Calculations on a single Ni adatom at a B step (with a triangular microfacet) of Zr(0001) with transition-state theory on RPBE with PBEsol's prefactor (remark: the same calculation in r2SCAN+rVV10 missed its lab check on barriers; the adatom is metastable, as it's lower once it enters or rearranges the surface; the program warned about an electronic state; the slab's magnetism may be an artefact) yield a hop frequency per pathway for crossing the descending step at 25 °C of 1e-08 s⁻¹, a hop frequency per pathway for crossing the descending step at 100 °C of 0.00013 s⁻¹, a hop frequency per pathway for crossing the descending step at 250 °C of 6.6 s⁻¹ and a hop frequency per pathway for crossing the descending step at 400 °C of 2700 s⁻¹. Calculations on one adsorbed magnesium atom at a step with a triangular microfacet (B type) on the (0001) surface of ruthenium with transition-state theory on PBEsol (remark: the same calculation in r2SCAN+rVV10 missed its lab check on barriers) yield a hop frequency per pathway for crossing the descending step at 25 °C of 36 s⁻¹, a hop frequency per pathway for crossing the descending step at 100 °C of 5500 s⁻¹, a hop frequency per pathway for crossing the descending step at 250 °C of 1.7e+06 s⁻¹ and a hop frequency per pathway for crossing the descending step at 400 °C of 4.1e+07 s⁻¹. Calculations on a single Nb adatom at an A step (with a square microfacet) of Ir(111) with transition-state theory on r²SCAN+rVV10 (remark: this method missed its lab check on barriers) yield a hop frequency per pathway for crossing the descending step at 25 °C of 9.9e-07 s⁻¹, a hop frequency per pathway for crossing the descending step at 100 °C of 0.0051 s⁻¹, a hop frequency per pathway for crossing the descending step at 250 °C of 86 s⁻¹ and a hop frequency per pathway for crossing the descending step at 400 °C of 19000 s⁻¹. With transition-state theory on RPBE with r²SCAN+rVV10's prefactor, we obtain for a lone Zn adatom at an A-type step edge on the Zn(0001) surface (remark: the same calculation in r2SCAN+rVV10 missed its lab check on barriers; the prefactor is assumed, and may be tenfold off; only a scale, as the barrier is under 3 kT) a hop frequency per pathway for crossing the descending step at 25 °C of 1.7e+11 s⁻¹, a hop frequency per pathway for crossing the descending step at 100 °C of 2.3e+11 s⁻¹, a hop frequency per pathway for crossing the descending step at 250 °C of 3.3e+11 s⁻¹ and a hop frequency per pathway for crossing the descending step at 400 °C of 4e+11 s⁻¹.